Calculated properties

Within r²SCAN, Bi8Pb4TlNi4(010) (P2_1) (slab: large) is found to have an adsorption energy of H by r2SCAN of 0.62 eV.
Ag10Si4O13 (P-1) was studied in r²SCAN, where its density equals 6.32 g/cm³, its energy above competing phases equals 23 meV/atom and its cohesive energy equals 4.53 eV/atom.
Within r²SCAN, the (0001) surface of Mo2N (P63/mmc) is found to have a surface energy of 2.55 J/m2.
YTbSb2(10-11) (P-3m1) was studied in r2SCAN+rVV10, where its surface energy equals 1.14 J/m2.
AgYCa2AsBr5 (P3m1) was studied in r2SCAN+rVV10, where its density equals 4.23 g/cm³, its energy above competing phases equals 67 meV/atom and its cohesive energy equals 4.08 eV/atom.
Al10Tc9Ge8 (I4mm) was studied in r²SCAN, where its net moment equals 0.00 μB/atom.
Within r²SCAN, InAuPa (F-43m) is found to have a largest atomic moment of 0.91 μB, a magnetisation of 0.00 T and a lead of parallel spins over the best other order of -6 meV per magnetic atom.
La2O3(01-12) (R-3c) was studied in r2SCAN+rVV10, where its ionization energy equals 3.98 eV.